Computed values

We ran LC-ωPBE-D3(BJ)/SMD//B3LYP-D4 with no outer waters on the aqueous conversion of [TiO(C2H3NO2)(OH)2]²⁻ (distorted square pyramidal, singlet, ligand bound by 1 O on N and 1 carbonyl O) to [TiO(C2H4NO2)(OH)3]²⁻ (octahedral, singlet, ligand bound by 1 O on N and 1 carbonyl O, protonated at amide N) (balanced by liquid water; ligand, in any protonation state: acetohydroxamate) (remark: not checked against measurements) and found that its standard free energy change ΔG° at 25 °C is 26.4 kJ mol⁻¹.
When a free-standing (-111) film of 6 cation layers cut from monoclinic (P21/c) Hf0.5Zr0.5O2 (Hf and Zr in alternate planes, bare, doped with 2 Sc for Hf and 1 O vacancy per 44 Å² cell, dopants in the second cation layer) is calculated with LDA on r2SCAN+rVV10 geometries (remark: the same calculation in r2SCAN+rVV10 missed its lab check; includes a move of the O vacancy to the surface), the segregation energy relative to the film midplane, with E_seg < 0 meaning segregation is favourable is -0.402 eV per Sc.
When Ti at the Σ9 (221)[1-10] symmetric tilt grain boundary in fcc Ir (substituting for Ir, 2.25 solute atoms per nm²) is calculated with PBEsol + Landauer transport (remark: the same calculation in r2SCAN missed its lab check on pure metals' clean boundaries; may not be converged), the solute contribution to the specific grain boundary resistance is 0.154 fΩ m², the resistance-area product is 0.764 fΩ m², the mean electron reflectance is 60.2 % and the Landauer conductance per unit cross-sectional area is 0.7875 ×10¹⁵ S/m².
We ran HSE06 on r2SCAN geometries on a Ga atom (bonded to 4 O; to 5 O without the defect; 2.74 Å from the defect) at an O vacancy holding one H (charge -1; as H on metal; the missing O was bonded to 1 In and 3 Ga; nearest metals In at 1.5 Å, Ga at 1.7 Å, Ga at 2.1 Å, Ga at 2.7 Å and Ga at 3.0 Å) in amorphous In-Ga-O with In:Ga = 1:1 (remark: such values missed their lab check; a learned potential made the glass; metals trap two of the electrons, and in HSE06 such forms are almost never as stable as charge +1; includes a lasting rearrangement of the glass; the sign means little, as η is near 1) and found that its ⁷¹Ga C_Q is -17.2 MHz.
When the recoil ejection of WF from the surface of tungsten (110) (clean starting surface, added fluorine coverage 4.7 nm⁻²) (collective kick of the WF unit (shared ligands in) along the surface normal, outward, 10 W–W, 1 W–F and 1 F–W bonds to the surface, W at −1.52 Å relative to the highest atom, 0.85 nm² cell, 0 K, one 11.75 eV trajectory) is calculated with r2SCAN molecular dynamics, the potential energy change ΔV at 175.04 fs along the trajectory is 9.61 eV and the potential energy change ΔV at 233.88 fs along the trajectory is 9.83 eV.
When the reactant complex of the gas-phase oxidative addition Ir(Me-amd)(CO)2 + N2H4 → Ir(Me-amd)(NH2)2(CO)2 (singlet; Me-amd: N,N'-dimethylacetamidinate) is calculated with r2SCAN-D4//ωB97X-D3(BJ) (remark: not checked against measurements), the enthalpy minus the summed enthalpies of the isolated reactants, all at 298 K is -26.3 kJ mol⁻¹.
We ran RPBE//r2SCAN+rVV10 on the etch step (*N)2(*NH)Si(OH) + HF(g) + NH3(g) → (*N)2SiF(OH)···*NH2 + NH3(g) (HF adding across the Si-N back bond (to *NH), with NH3 as the proton's relay) on β-Si3N4(0001) with 6.0 OH and 6.0 NH per nm² (1.50 nm² cell) (remark: r2SCAN+rVV10 missed its lab check on barriers; a higher saddle may lie on the way; a lower path may exist; a proton is already shared or passed in the adsorbed state; the saddle covers only a later part of the step; the surface is metastable, as it has a lower form) and found that its activation barrier relative to the adsorbed reactants is 1.62 eV and its overall activation energy (maximum energy rise from any state to any later state, desorption included) is 1.73 eV.
When V interstitial at the Lomer dislocation in Si in Fd3̄m (Burgers vector 1/2⟨110⟩, line along ⟨110⟩, glide plane (001), core structure: 5/7 ring, one defect per 15.4 Å of line) is calculated with r2SCAN (remark: not checked against measurements; the crystal between the cell's cores is strongly sheared), the core-site defect level (+2/+1) above bulk Ev is 0.26 eV, the core-site defect level (+1/0) above bulk Ev is 0.28 eV, the +2/+1 charge-state transition energy in the bulk crystal, away from the dislocation, referenced to the bulk valence band edge is 0.21 eV and the +1/0 charge-state transition energy in the bulk crystal, away from the dislocation, referenced to the bulk valence band edge is 0.57 eV.
When trivalent Si center back-bonded to two Si atoms and one O atom near the Si(001)/HfO₂ interface (0.6 Å into the Si from interface 2, the lower (001) face of Si against HfO2, total charge 0, reaction: Si• + H2O → Si-OH + H) is calculated with LC-ωPBE + transition-state theory with a kT/h prefactor (remark: one path at one site in one model; the released atom ends up bonded, not free; an end point may not be fully relaxed; more than one step, with one saddle converged; not checked against measurements), the log10 k_−1 (k_−1 in s⁻¹, reverse step, ZPE-corrected) at 125 °C is -5.8 and the log10 k_−1 (k_−1 in s⁻¹, reverse step, ZPE-corrected) at 400 °C is 2.1.
We ran PBEsol ΔSCF on r2SCAN+rVV10 geometries on a Cl atom (in AlCl; bonded to Al; accepting an H bond from O) of the adsorbed product of the step O-H* + O-AlMeCl* → (O)2AlCl* + CH4 (earlier: AlMe2Cl monomer binds at O-H and loses Me as CH4) on amorphous InGaZnO₄ bearing 6.9 OH groups per square nanometer (adsorbate coverage of 0.86 per nm²) (remark: not checked against measurements; one small patch, and a learned potential made the glass; the surface is metastable, as it has a lower form; the product may have lower forms) and found that its Cl 2p3/2 core-level shift vs. gas-phase dimethylaluminum chloride (Cl bonded to Al) is -1.93 eV.
When an O dopant on a Sb site in GaSb (charge +1, C3v symmetry, local vibrational mode: the 3rd highest of 3, in a phonon gap) is calculated with r2SCAN (remark: its lab check passed, but had no case like this), the harmonic vibrational frequency is 176 1/cm, the harmonic mode frequency ω (64-site supercell, Brillouin zone sampled at one point) is 176 1/cm and the ¹⁸O-labelled mode wavenumber in the harmonic approximation (label replacing the ¹⁶O of the defect) is 174 1/cm.
We ran PBEsol ΔSCF on r2SCAN+rVV10 geometries on an S atom (bonded to H and C, and to Hf of the surface) of intact adsorbed BuSH on fluorinated monoclinic HfO2(-111), with 18.3 F per nm² (coverage 0.76 per nm²) (remark: not checked against measurements; the surface is metastable, as it has a lower form; a bond of the surface opens) and found that its core-level S 2p3/2 binding-energy shift (relative to S bonded to H and C in gaseous BuSH) is 0.61 eV.
We ran r2SCAN+rVV10 on wurtzite ZnO doped with Al (4.17% of cation sites), charge-compensated by cation vacancies (2.08% of cation sites) (fully relaxed, single Zn₄₅Al₂O₄₈ SQS) and found that its volume per cation site is 23.22 Å3, its lattice constant ratio (c/a) is 1.610 and its average internal cell parameter u, in units of c is 0.3804.
We ran r2SCAN on Zn-site-doped InGaZnO₄ (R3m, Ti/(Ti + Zn) = 4 at.%, N_Ti = 4.9×10²⁰ cm⁻³) (crystal with separate Ga and Zn layers, neutral dopants in a periodic supercell, undoped r2SCAN lattice parameters, without SOC) (remark: the same calculation in HSE06 missed its lab check) and found that its Burstein–Moss shift of the undoped host at the same electron concentration in the rigid-band approximation is 1.141 eV, its optical effective mass of the undoped host in the rigid-band approximation at the same electron concentration is 0.415 mₑ and its unscreened plasma energy Ep for an equal density of conduction electrons in the frozen band structure of the undoped crystal is 1.81 eV.
When an H atom (neighbours In at 1.81 Å (which has 5 O), In at 2.02 Å (5 O); nearest O at 2.37 and 2.48 Å) at interstitial H (charge -1; as H on metal; nearest metals In at 1.8 Å, In at 2.0 Å, In at 2.9 Å, In at 3.1 Å and In at 3.1 Å) in glassy In₂O₃ is calculated with HSE06 on r2SCAN geometries (remark: such values missed their lab check, which had only other elements; a learned potential made the glass; usually not the lowest form at this charge; includes a lasting rearrangement of the glass), the quadrupolar coupling C_Q(²H) is 0.042 MHz and the electric-field-gradient (EFG) asymmetry η is 0.55.
We ran HSE06 on r2SCAN geometries on an O atom (bonded to 2 In and 1 Ga; 2.93 Å from the defect) at an O vacancy (charge +2; the missing O was bonded to 2 In and 2 Ga; nearest metals Ga at 2.0 Å, Ga at 2.1 Å, In at 2.6 Å, In at 2.7 Å and In at 3.6 Å) in amorphous In-Ga-O with In:Ga = 3:1 (remark: such values missed their lab check; a learned potential made the glass) and found that its ¹⁷O quadrupole coupling C_Q (eQV_zz/h) is 6.21 MHz.
When the prereaction complex for gas-phase formation of Mo(OH)₃Cl and HCl from Mo(OH)₂Cl₂ and H₂O by protonolysis (on the triplet surface) is calculated with PBE0-D3(BJ)//ωB97X-D3(BJ) (remark: not checked against measurements), the enthalpy minus the summed enthalpies of the isolated reactants, all at 298 K is -87.1 kJ mol⁻¹.
When the fragmentation of adsorbed SiH₃CH₃ into adsorbed SiH₂CH₃ and one hydrogen adatom on the Si-terminated (112) face of tetragonal WSi₂ with silicon predeposited at an areal density of 14.5 atoms/nm² (1.24 nm² of surface per periodic cell) is calculated with RPBE//rev-vdW-DF2 (remark: the surface itself rearranges; the layer rearranges into a lower form than its reference; an adsorbed state may be short-lived; the search may have missed a lower arrangement of the layer), the intrinsic activation energy of the surface step, from the adsorbed reactant is 0.51 eV.
We ran RPBE//rev-vdW-DF2 on the reaction Ru(CH3NC(CH3)NCH2)(Me-amd)(CO)2* → Ru(Me-amd)(CO)2* + CH3NC(CH3)NCH2* on Al/Ru-terminated RuAl(110) (Me-amd: N,N'-dimethylacetamidinate) (remark: this method puts whole depositions too far uphill) and found that its ΔrE for separately adsorbed species is -0.58 eV.
When a Ga atom (neighbours O at 1.81, 1.85, 1.86 and 1.89 Å; nearest metal In at 2.94 Å; 2.14 Å from the defect) at an O vacancy (charge +2; the missing O was bonded to 2 Ga and 1 Zn; nearest metals Ga at 2.1 Å, Ga at 2.4 Å, Ga at 2.8 Å, Ga at 3.0 Å and Zn at 3.2 Å) in a-InGaZnO (In:Ga:Zn = 1:4:1) is calculated with r2SCAN ΔSCF (remark: not checked against measurements; a learned potential made the glass; without the cell's charged background, about 0.2 eV higher per unit of positive charge), the core-electron binding energy shift ΔCEBE of Ga 2p from the Ga mean in the defect-free film is 0.34 eV.
We ran HSE06 on r2SCAN geometries on an O atom (bonded to 1 Ga and 3 Zn; 2.89 Å from the defect) at interstitial H (charge -1; as a hydroxyl; nearest metals Ga at 2.4 Å, Ga at 2.6 Å, Zn at 2.6 Å, Zn at 2.8 Å and Zn at 3.0 Å) in amorphous Ga-Zn-O with Ga:Zn = 1:2 (remark: such values missed their lab check; a learned potential made the glass; metals trap two of the electrons, and in HSE06 such forms are almost never as stable as charge +1) and found that its ¹⁷O quadrupole coupling C_Q (eQV_zz/h) is 1.55 MHz.
We ran r2SCAN on As on In's site in InAlP2 in P-4m2 and found that its distance between As and its nearest neighbor P in the -1 charge state is 2.45 angstrom, its As displacement from the ideal lattice site, charge state -1 is 0.51 angstrom, its distance between As and its nearest neighbor P in the -2 charge state is 2.40 angstrom and its As displacement from the ideal lattice site, charge state -2 is 0.86 angstrom.
When the post-reactive complex for HfHCl₃ + SiH₄ → HfH₂Cl₂ + SiH₃Cl (ligand exchange, gas phase) (total electron spin 0) is calculated with ωB97X-D3(BJ), the Si-Cl bond distance (bond that forms during the reaction) is 2.11 angstrom and the MBO of the Si–Cl bond that forms in the reaction is 0.94.
We ran HSE06 on interstitial Mo in wurtzite GaN in P63mc (charge +1, spin 1/2, about C3v symmetry, nucleus: Mo with 6 N at 2.25 to 2.36 Å and 6 Ga at 2.30 to 2.69 Å, part of the defect and with the most spin) (remark: not checked against measurements) and found that its CQ(⁹⁵Mo) is -4.17 MHz and its EFG asymmetry (Vxx − Vyy)/Vzz is 0.00.